[r²SCAN+rVV10] clean Cu(111), band of the in-plane vibration of H bonded to three Cu (the lower in wavenumber of 2 such; one mode per cell) at the reacting site after the step aniline → NHPh* + H* (aniline dissociates at a bond to H), 0.9 nm² cell (remark: such values missed their lab check in r2SCAN+rVV10; the product may have lower forms): ν̃_harm = 798 cm^-1, harmonic frequency ω of the deuterated analog (D for H) = 566 cm^-1
[RPBE at r²SCAN's lattice] cubic indium sesquioxide, Ga-N pair (Ga(In)–N(O)), charge -1, C1 symmetry, local vibrational mode: the only one (remark: its lab check passed, but had no case like this): ν_harm = 690 cm^-1
[r²SCAN+rVV10] (10-10) face of AlN whose topmost Al atoms each carry one NH2 and whose topmost N atoms each carry one H, band of the N-H stretch of weakly hydrogen-bonded NH bonded to three Al (2 modes per cell) at the reacting site before the step N-H* + SiMe3(NMe2) → N-SiMe3* + HNMe2, 0.9 nm² cell: harmonic vibrational frequency (intensity-weighted average) = 3299 cm^-1, harmonic frequency ω of the deuterated analog (D for H) = 2409 cm^-1
[DFT-PBEsol] clean Si(001)-2×1, band of the bend of SiH bonded to C and two Si (mixed with the skeletal bend at C bonded to four Si; C-Si stretch of SiH2 bonded to C and Si; the highest in wavenumber of 3 such; one mode per cell) at the reacting site after the step Si2H6(g) → Si2H5* + H* (at the two atoms of one dimer (bare Si and bare C)), 2.4 nm² cell (remark: the product may have lower forms): ν̃_harm = 786 cm^-1